First-principles data

cubic perovskite strontium titanium trioxide by DFT (r2SCAN) => bulk elastic modulus 189 GPa [observed: bulk modulus 174.2 GPa (cubic perovskite, calculated from measured elastic constants)]